{"formula": "cobalt", "sg": "Fm-3m", "case": "B_i diffusion, ferromagnetic, at the highest saddle for diffusion in three dimensions, B next to 6 Co", "xc": "RPBE", "nearest B–Co separation [Å]": 1.79, "d(B–nearest ideal Co site) [Å]": 1.26, "jump length λ of the boron atom [Å]": 2.51}
{"formula": "amorphous Si3N4 with 4.3 NH2 and 4.3 NH per nm²", "case": "reaction [C5HF6O2]* + MoO2Cl2 → Cl* + [C5HF6O2]MoO2Cl at a full inhibitor layer of hexafluoroacetylacetone (enol) (bound by Hhfac + NH2* → C5HO2F6* + NH3; 1.7 per nm²), less one molecule per cell,, 1.16 nm² cell, gas at 10 Pa", "xc": "transition-state theory on rev-vdW-DF2//r²SCAN+rVV10", "remark": "not checked against measurements; its edge-sharing tetrahedra may be unusually reactive; one patch of a glass that a learned potential made; the slab has a lower form; with estimated vibrations", "log10(r_net / s⁻¹) per site at 250 °C, competing reactions neglected": -14.3, "log10(r_net / s⁻¹) per site at 400 °C, competing reactions neglected": -11.2, "log10(r_net / s⁻¹) per site at 550 °C, competing reactions neglected": -9.1}
{"formula": "Σ41 (443)[1-10] symmetric tilt grain boundary in bcc Ta", "xc": "GGA-PBEsol", "remark": "the same calculation in r2SCAN missed its lab check; may depend on the cell's size", "E_GB [J m⁻²]": 1.456}
{"formula": "InGaZnO4 (amorphous, low density, 4.75 g/cm³)", "case": "In atom (neighbours O at 2.02, 2.09, 2.10 and 2.16 Å; nearest metal In at 3.23 Å; 2.33 Å from the defect) at an O vacancy (charge +1; the missing O was bonded to 3 In and 1 Ga; nearest metals In at 2.0 Å, In at 2.3 Å, In at 2.5 Å, Ga at 2.7 Å and Zn at 3.5 Å)", "xc": "r²SCAN", "remark": "not checked against measurements; a learned potential made the glass; this method's Ga and In couplings were 30 to 70% too small in two measured radicals; the isotropic part lacks core polarization; this form is never the stable one in HSE06", "isotropic hyperfine interaction with the indium-115 nucleus [MHz]": 533, "¹¹⁵In hyperfine coupling tensor principal component (smallest in magnitude) [MHz]": 510, "¹¹⁵In A-tensor principal value (middle by absolute value) [MHz]": 513, "¹¹⁵In hyperfine interaction along the principal axis of strongest coupling [MHz]": 574}
{"formula": "gas-phase dissociative ionization e⁻ + Ti(OiPr)3 → Ti(OiPr)2 + OiPr⁺ (rearranged) + 2 e⁻", "xc": "PBE0-D3(BJ)//ωB97X-D3(BJ)", "remark": "not checked against measurements", "reaction threshold energy from thermochemistry at 0 K [eV]": 10.21}
{"formula": "RuAl", "sg": "Pm-3m", "case": "Sb on Ru's site", "xc": "r²SCAN", "point-defect relaxation volume from a 216-site supercell calculation [Å³]": 9.2, "nearest defect atom–Al distance [Å]": 2.80, "Bader net charge of the antimony atom forming the defect [e]": -0.71}
{"formula": "cobalt aluminide", "sg": "Pm-3m", "case": "random substitution of cobalt by aluminum, 2.8 per 100 lattice sites, or 6% of the Co sites, atoms at rest, averaged over directions", "xc": "PBEsol + Kubo-Greenwood", "remark": "not checked against measurements; over 15% unsure, as the sampled cells differ; the extrapolation to zero broadening is over 20% unsure", "ρ_res [μΩ cm]": 46.1, "specific residual resistivity of the defects ρ_0/c [μΩ cm per % of sites]": 16}
{"formula": "gallium phosphide", "case": "Ga-site Ge (Ge_Ga), charge +1", "xc": "HSE06", "onsite force constant Φ_ii of the germanium atom along any direction [eV/Å²]": 13.8}